DFT results

Formula, Symmetry, Case, expt., Theory, Remark, Result
tetragonal Ni2ZrGe2 (nickel zirconium germanide), "I4/mmm, #139", "Al_{Ge} defect, 1 out of 10", -, DFT-PBEsol, -, mean density of states in a window of roughly ±0.4 eV centred on EF 0.680 states/eV per atom
Sr3Bi2, R-3, "Sb substituting for Bi, 1 in 12", -, DFT-r2SCAN, -, cell parameter a 9.922 Å; lattice parameter c 21.29 Å; average of the 8 shortest interatomic distances from the doping site 3.485 Å; relative change in mean atomic volume -0.412 %
Ba2SrRuO5, Immm, -, -, DFT-PBEsol, -, formation energy -2.24 eV per atom
orthorhombic Cd3ZnSTe3, "Amm2, #38", "neutral V_{Te} defect (next to 3 Cd and 1 Zn), 32 atoms/cell", -, DFT-HSE06, -, calculated width of the largest electronic gap close to EF 1.596 eV; calculated ε(lowest unoccupied) − ε(highest occupied) 1.596 eV
Pt2Ni8Ga, C2/m, "(001) surface, 10.9 Å film", -, DFT-r2SCAN, -, net magnetic moment μ 0.56 μB per atom
anti-CdCl2-type yttrium hypocarbide, -, -, -, DFT (LDA), -, formation energy -0.32 eV per atom
trigonal ordered Sr0.25Ca0.75Cu, "P3m1, #156", "(11-20) face, 8.3 Å thick layer", -, DFT-HSE06, doubtful, mean density of states in a window of roughly ±0.2 eV centred on EF 0.503 states/eV per atom
hexagonal intermetallic SrPd2Al, "P63/mmc, #194", "(10-10) face, 3.8 Å thick layer", -, GAM, -, mean density of states in a window of roughly ±0.2 eV centred on EF 0.556 states/eV per atom
orthorhombic ordered Sb2Se1.5Te1.5, "Immm, #71", -, -, DFT-r2SCAN, -, V/N 29.4 Å³/atom
Zn4Se2STe, I-42m, -, -, Stillinger-Weber (force field), -, second-order elastic constant C44 41.05 GPa; ω_max(Γ) of the simulation cell 419.3 1/cm; ΔE_mix vs. I-42m Zn4Se3Te and I-42m Zn4S3Te -0.916 meV atom⁻¹; ν_VRH 0.308; longitudinal wave velocity of the polycrystalline aggregate 4.860 km s⁻¹; polycrystalline shear wave velocity 2.560 km s⁻¹
tetragonal Ca2Ir3PdGe4 (calcium iridium palladium germanide), "P-4m2, #115", "neutral O_{i} defect, 30 atoms per supercell, pure elements as reference", -, DFT-r2SCAN, -, E_form -1.86 eV
Pd3Au4, Immm, -, -, optB88-vdW, -, mean density of states in a window of roughly ±0.2 eV centred on EF 0.532 states/eV per atom
ScIn2GaN4, Cm, "Cd substituting for Sc, 1 in 4", -, DFT-HSE06, -, substitution energy 6.74 eV
bcc vanadium metal, -, "Ti_{V} defect, with 6.25% titanium", -, DFT-PBEsol, -, mean density of states in a window of roughly ±0.4 eV centred on EF 1.641 states/eV per atom
monoclinic CuAuF5 (copper gold fluoride), "C2/c, #15", -, -, HSE06+D3(BJ), -, calculated width of the largest electronic gap close to EF 3.921 eV; calculated ε(lowest unoccupied) − ε(highest occupied) 3.921 eV; highest spin magnetic moment among all atomic sites 0.833 Bohr magnetons
Y6Bi2Sb3Te, P-1, "W substituting for Sb (site 1 of 2), 1 in 9", -, DFT-r2SCAN, -, cell parameter a 4.403 Å; cell length b 8.842 Å; lattice parameter c 9.861 Å; average of the 6 shortest interatomic distances from the doping site 2.826 Å; relative change in mean atomic volume -0.186 %
tetragonal intermetallic TiVAl2, "I4/mmm, #139", "(100) face, 9.6 Å thick layer", -, DFT-PBEsol, -, surface formation energy 1.94 J/m²
tetragonal intermetallic MgZnFe2Pd12, "I4/mmm, #139", -, -, DFT-r2SCAN, -, mean density of states in a window of roughly ±0.4 eV centred on EF 0.724 states/eV per atom; degree of spin polarisation around EF -20.15 %; highest spin magnetic moment among all atomic sites 3.467 Bohr magnetons
MnFe4Ni5, P4/m, "(110) surface, 3.9 Å film", -, DFT-r2SCAN, -, electron work function 4.00 eV
rhombohedral CaNbO3 (calcium niobium oxide), "R3c, #161", "Na_{Ca} defect, 1 out of 6", -, DFT-HSE06, -, mean density of states in a window of roughly ±0.4 eV centred on EF 0.231 states/eV per atom
orthorhombic intermetallic ScPt2Ga7, "Fmmm, #69", -, -, DFT-PBEsol, -, mean density of states in a window of roughly ±0.4 eV centred on EF 0.273 states/eV per atom
hexagonal Y2LuScO6 (yttrium lutetium scandium oxide), "P-6m2, #187", "(11-20) face, 7.2 Å thick layer", -, DFT-r2SCAN, -, electron affinity χ 1.50 eV
hexagonal Sc3Hf3MnTe2 (scandium hafnium manganese telluride), "P-62m, #189", -, -, DFT-HSE06, doubtful: it includes the strain energy of another functional's geometry, formation energy -0.48 eV per atom
RuIr2NiAl4, P4mm, "(110) surface, 4.2 Å film", -, DFT-r2SCAN, -, surface formation energy 2.34 J/m²
Mo2C, Pbcn, "(110) surface, 3.7 Å film", -, HISS, -, mean density of states in a window of roughly ±0.2 eV centred on EF 0.495 states/eV per atom
Mo3Al4, I4/mmm, -, -, PET-MAD-S 1.6 (machine-learned potential), -, V/N 15.2 Å³/atom
rhodium sesquioxide(II), -, "(100) face, 7.2 Å thick layer", "bulk Rh2O3 (I, R-3c): band gap = 1.4 eV", DFT-r2SCAN, -, calculated electronic band gap 0.67 eV
Y2CoNi3Si3Ge, P-4m2, -, -, DFT-r2SCAN, -, calculated electronic band gap 0.00 eV
tetragonal CsRbHgTe (cesium rubidium mercury telluride), "P4222, #93", -, -, revM06, -, calculated electronic band gap 3.77 eV
rhombohedral K3B6O10Br, "R3m, #160", "Sr_{K} defect, 1 out of 6", -, DFT-HSE06, -, cell parameter a 10.16 Å; lattice parameter c 8.803 Å; average of the 6 shortest interatomic distances from the doping site 2.709 Å; relative change in mean atomic volume -1.526 %
intermetallic Sr3AgIn, -, "(001) thin film, thickness ≈ 11 Å, indexed as {110} in the underlying tetragonal cell, Tl substituted for the outermost In", -, DFT-PBEsol, -, calculated electronic band gap 0.00 eV
monoclinic MnGeSe4, "P2/m, #10", "nanosheet, number of layers: 1", -, r²SCAN+rVV10, -, mean density of states in a window of roughly ±0.2 eV centred on EF 0.174 states/eV per atom; degree of spin polarisation around EF 0.28 %; highest spin magnetic moment among all atomic sites 3.202 Bohr magnetons